First-principles data

Calculations on antiperovskite Co3MgC in Pm-3m with LDA yield a density of states within about 0.2 eV of the Fermi energy of 0.884 states/eV per atom, a spin polarization near EF of -31.48 % and a largest single-site spin moment (m_max) of 0.310 Bohr magnetons.